Computed values

crystal; space group; system; functional; remark; result
reaction Si2H6* → 2 SiH3* on Ru/Si-terminated CsCl-type RuSi(110) precovered with 14.4 Si per nm²; -; surface cell area 0.97 nm²; harmonic transition-state theory on RPBE//rev-vdW-DF2; "the surface itself rearranges; the reactant is unbound in this method, so this means little"; "log10 of the rate constant of the forward reaction in s⁻¹ at 200 °C -1.9; log10 of the rate constant of the forward reaction in s⁻¹ at 300 °C 0.5; log10 of the rate constant of the forward reaction in s⁻¹ at 400 °C 2.2"
HfO2(001) (monoclinic, clean surface); -; "surface Hf atom (bonded to 6 O; 0.8 Å below the adsorbate-free surface's top heavy atom) beside intact adsorbed SiMe2(NMe2)2, 0.95 nm⁻² coverage"; HSE06 ΔSCF on r²SCAN+rVV10 geometries; "its lab check passed, but had no case like this; the surface is metastable, as it has a lower form; a bond of the surface opens; less sure for a transition metal in a compound"; XPS chemical shift of Hf 4f7/2 from the substrate component -0.25 eV
a-InZnO (In:Zn = 1:5); -; "Zn atom (bonded to 5 O; 2.56 Å from the defect) at interstitial H (charge +1; as a hydroxyl; nearest metals Zn at 2.2 Å, Zn at 2.4 Å, Zn at 2.5 Å, Zn at 2.6 Å and Zn at 3.0 Å)"; HSE06 on r²SCAN geometries; "such values missed their lab check; a learned potential made the glass; includes a lasting rearrangement of the glass"; ⁶⁷Zn NMR quadrupolar coupling parameter C_Q 9.1 MHz
clean β-Si3N4(0001) surface; -; "F atom (in F3W; bonded to W, and to Si of the surface) of the adsorbed product of the step WF5* → WF4* + F* (earlier: WF6 dissociates at its bond to F), 0.67 nm⁻² coverage"; PBEsol ΔSCF on r²SCAN+rVV10 geometries; "its lab check passed, but had no case like this; the surface is metastable, as it has a lower form; the product may have lower forms"; F 1s BE (vs. E_vac of the adsorbate-free surface, one-point calibration to experiment) 692.14 eV
vapor-phase SiCl2 insertion into a bond of Ta(CH3)3Cl2 producing Ta(SiCl3)(CH3)3Cl; -; -; ωB97X-D3(BJ); -; "distance between the Ta and Cl atoms of the reacting bond in the first reactant 2.33 Å; Mayer bond order of the reacting Ta-Cl bond in the first reactant 1.11; Hirshfeld charge of Ta in the first reactant 0.68 e"
alpha-quartz SiO2; P3221; Ge on Si's site next to interstitial K, charge 0, spin 1/2, about C1 symmetry, nucleus: Si with 4 O at 1.60 to 1.65 Å, 3.3 Å from the atom with the most spin; r²SCAN on HSE06 geometries; "this charge is never the stable one; the isotropic part lacks core polarization"; "isotropic hyperfine constant a(²⁹Si) -4.98 MHz; ²⁹Si anisotropic HFCC A_aniso (A∥ = A_iso + 2A_aniso) -0.66 MHz"
gaseous InMe2(dmae); -; name: (2-dimethylaminoethoxo)dimethylindium; binary-encounter-Bethe (BEB) theory on Hartree-Fock orbitals with an ωB97M-V threshold; this method missed its lab check; maximum total EI cross section 23.5 Å²
diamond-cubic Ge; Fd-3m; Al_Ge–N_Ge pair, at the measured lattice, charge 0, C3v symmetry, local vibrational mode: the 4th highest of 4; DFT (r2SCAN); -; "harmonic wavenumber 313 cm^-1; harmonic wavenumber after ¹⁴N → ¹⁵N isotopic substitution at the defect N atom 312 cm^-1"
In-substituted Si3Ge (P-4m2, 0.521% of Si atoms replaced, dopant density 1.9×10²⁰ cm⁻³); -; ordered-alloy crystal, periodically repeated neutral dopant, C2v site next to 2 Si and 2 Ge, fixed undoped r2SCAN cell, no spin–orbit coupling; DFT (r2SCAN); "the same calculation in HSE06 missed its lab check; another form is close in energy, and other methods may prefer it"; "Drude optical mass parallel to c for the rigid valence bands of the undoped host with the same number of holes 0.312 m0; optical effective mass in the plane normal to c of the pure host with the Fermi level rigidly shifted to give the same hole density 0.317 m0"
a-InGaO (In:Ga = 1:5); -; "O atom (bonded to 1 In and 2 Ga; to 1 In and 3 Ga without the defect; 2.86 Å from the defect) at an O vacancy (charge 0; the missing O was bonded to 1 In and 2 Ga; nearest metals In at 1.8 Å, Ga at 1.8 Å, Ga at 3.0 Å, Ga at 3.1 Å and Ga at 3.5 Å)"; LAK on r²SCAN geometries; "such values missed their lab check; a learned potential made the glass"; nuclear quadrupole coupling constant C_Q of ¹⁷O 2.80 MHz
zincblende GaAs; F-43m; Zr_Ga, spin-polarized, total moment 0 μB at charge state +1 and 1 μB at charge state 0; hybrid DFT (HSE06); such values missed their lab check; "luminescence band width at 0 K for capture of an electron by the defect with charge +1 0.10 eV; emission linewidth at 0 K for hole capture by the 0 charge state 0.10 eV"
hydrogen interstitial (H_i) in amorphous Sn-Zn oxide with Sn:Zn = 1:1; -; sample average; DD-PBE0; "a learned potential made the glass; not checked against measurements"; E_CBM − ε(+1/-1) for the lowest-energy site at each q (hydride only at q = -1) -0.70 eV
cubic Cu; Fm-3m; atomic boron adsorbed on the (111) surface, bulk-terminated stepped (332) surface, B-type close-packed step with a triangular microfacet, 11.7 Å terraces, B at the step, one per 7.6 Å of step length, coordinated to 1 Cu at the step foot, 2 at the step edge and 2 on the terrace; DFT-PBEsol; not checked against measurements; ΔE vs. lowest-energy terrace site -0.91 eV
2H-MoTe2; -; Pd_Mo; r²SCAN+rVV10; this charge state isn't settled; "Bader charge of the Pd atom in charge state 0 -0.21 e; Bader charge of the Pd atom in charge state -1 -0.22 e; Bader charge of the Pd atom in charge state -2 -0.24 e"
isolated Ir adatom at an Ta-alloyed B-type step edge on Ir(111) (Ta in alternate edge sites); -; -; transition-state theory on RPBE with r²SCAN+rVV10's prefactor; "the same calculation in r2SCAN+rVV10 missed its lab check on barriers; the added element's arrangement is assumed"; "terrace hopping rate per path at 25 °C 51000 s⁻¹; terrace hopping rate per path at 100 °C 1.8e+06 s⁻¹"
Ni; Fm-3m; in shear on (001) along [110], other stresses relaxed; DFT-PBEsol; past the first instability in PBEsol; "shortest Ni–Ni bond length at peak stress among bonds present in the unstrained crystal 2.36 Å; maximum Ni-Ni distance at maximum stress among pairs that are neighbors at zero strain 2.71 Å"
8-formula-unit BaTiO3 perovskite supercell with 6 Nd substituted for Ba and 6 Al for Ti; -; one quasi-random cell, stress-free, space group Ama2, pseudocubic axes a ≤ b ≤ c; r²SCAN+rVV10; "not checked against measurements; includes local shifts around the defects"; "mean Ti polar displacement along the a axis 0.000 Å; mean polar displacement Δ_Ti along b 0.018 Å; average Ti polar off-centering along c 0.018 Å; formal-charge ionic polarization 1.0 μC cm⁻²"
bare Co(0001) surface; -; "Co atom (in C11H10Co2O5; bonded to 4 C, and to 4 Co of the surface) of the adsorbed product of the step CCTBA → CO* + C11H10Co2O5* (CCTBA dissociates at its Co-C bond), 1.19 nm⁻² coverage"; RPBE ΔSCF on r²SCAN+rVV10 geometries; "its lab check passed, but had no case like this; the product may have lower forms; about the mean of a spin-split line; less sure for a transition metal in a compound"; XPS chemical shift of Co 2p3/2 from the substrate component 0.71 eV
amorphous Ga-Zn oxide (Ga:Zn = 2:1); -; "Ga atom (bonded to 4 O; 3.74 Å from the defect) at an O vacancy with one H 2.3 Å away (charge -1; as H on metal; the missing O was bonded to 2 Ga and 1 Zn; the metals nearest to the vacant site are Zn at 1.2 Å, Ga at 1.7 Å, Ga at 2.5 Å, Ga at 3.0 Å and Ga at 3.1 Å)"; HSE06 on r²SCAN geometries; "such values missed their lab check; a learned potential made the glass; metals trap two of the electrons"; C_Q (e²qQ/h) of ⁷¹Ga -7.1 MHz
gas-phase dissociative ionization e⁻ + Al(OH)(Me-amd)2 → Al(OH)(Me-amd) + Me-amd⁺ (rearranged) + 2 e⁻; -; Me-amd: N,N'-dimethylacetamidinato; PBE0-D3(BJ)//ωB97X-D3(BJ); not checked against measurements; thermodynamic threshold energy at 0 K 12.76 eV
SiH3 adsorbed on Si-terminated IrSi(011) (axes b < a < c) with 5.7 F per nm² adsorbed beforehand; -; surface cell area 1.57 nm²; RPBE//rev-vdW-DF2; "the same calculation in rev-vdW-DF2 missed its lab check on clean surfaces; the surface itself rearranges; the layer rearranges into a lower form than its reference; an adsorbed state may be short-lived"; E_form using SiH4 gas and H2 gas as references -0.86 eV
bulk MnCl2; R-3m; etch reaction MnCl2(s) + 2 CF3COOH(g) → Mn(CF3COO)2(g) + 2 HCl(g); rev-vdW-DF2//r²SCAN+rVV10; only r2SCAN+rVV10 has a lab check's verdict; ΔE_rxn per atom removed (overall reaction) 2.29 eV
a-InZnO (In:Zn = 5:1); -; "In atom (with a share of the trapped electrons; neighbours O at 2.09, 2.17, 2.17 and 2.17 Å; nearest metal In at 2.87 Å; 2.67 Å from the defect) at interstitial H (charge -1; as a hydroxyl; nearest metals Zn at 2.5 Å, Zn at 2.6 Å, In at 2.7 Å, In at 2.7 Å and In at 2.8 Å)"; HSE06 on r²SCAN geometries; "such values missed their lab check, which had only other elements; a learned potential made the glass; it may ionize in a larger cell; metals trap two of the electrons, and in HSE06 such forms are almost never as stable as charge +1"; "C_Q (e²qQ/h) of ¹¹⁵In 132 MHz; EFG tensor asymmetry 0.86"
amorphous mixed oxide of indium, gallium and zinc in the atomic proportions 5:1:3; -; O atom (bonded to 3 In and 1 Ga at 2.00 to 2.25 Å), quenched structure 6, no defects; r²SCAN with semicore states; "such values missed their lab check; a learned potential made the glass"; nuclear quadrupole coupling constant C_Q of ¹⁷O 4.16 MHz